DFT results

crystal	system	theory	remark	nuclear quadrupole coupling constant C_Q of ¹⁷O [MHz]	η (EFG)
low-density a-InGaZnO4 (ρ = 5.24 g/cm³)	O atom (bonded to 1 In and 3 Zn; 2.84 Å from the defect) at an O vacancy holding two H (charge +2; as one H on metal and a hydroxyl; the missing O was bonded to 1 In, 1 Ga and 1 Zn; nearest metals Ga at 1.6 Å, Zn at 2.0 Å, Zn at 3.0 Å, In at 3.0 Å and In at 3.6 Å)	DFT (r2SCAN)	such values missed their lab check; a learned potential made the glass	2.67	0.67